Computed values

formula, case, functional, remark, lowest formation energy plus long-range migration barrier (charge +1) [eV]
interstitial H in amorphous In2O3 (in cells of 150 atoms), "model 5 (150 atoms/cell), Fermi level at EC, reservoir ½H2", HSE06 (relaxed in HSE06), "a learned potential made the glass; the activation energy is too high, to judge by measurements on In-Ga-Zn oxides", -0.24
amorphous gallium zinc oxide (Ga:Zn = 2:1 in atomic ratio) with interstitial hydrogen, "model 7 (168 atoms/cell), Fermi level at EC, reservoir ½H2", DD-PBE0, "a learned potential made the glass; the activation energy is too high, to judge by measurements", 1.27
amorphous indium tin oxide (In:Sn = 9:1 in atomic ratio) with interstitial hydrogen, "model 1 (153 atoms/cell), Fermi level at EC, reservoir ½H2", DD-PBE0, "a learned potential made the glass; the activation energy is too high, to judge by measurements on In-Ga-Zn oxides", -0.08
amorphous indium silicon oxide (In:Si = 14:1 in atomic ratio) with interstitial hydrogen, "model 2 (152 atoms/cell), Fermi level at EC, reservoir ½H2", HSE06, "a learned potential made the glass; the activation energy is too high, to judge by measurements on In-Ga-Zn oxides", -0.21
interstitial H in amorphous In-Al-Zn oxide (In:Al:Zn = 3:1:2), "154-atom sample no. 6, Fermi level at the conduction band minimum, against ½H2", HISS, "a learned potential made the glass; the activation energy is too high, to judge by measurements on In-Ga-Zn oxides", 0.55
amorphous indium gallium oxide (In:Ga = 1:1 in atomic ratio) with interstitial hydrogen, "model 4 (180 atoms/cell), Fermi level at EC, reservoir ½H2", r2SCAN, "a learned potential made the glass; the activation energy is too high, to judge by measurements", 0.01
a-In-Ga-Zn-O (In:Ga:Zn = 10:1:1) containing an H_i defect, "model 4 (177 atoms/cell), Fermi level at EC, reservoir ½H2", HISS, "a learned potential made the glass; the activation energy is too high, to judge by measurements", 0.17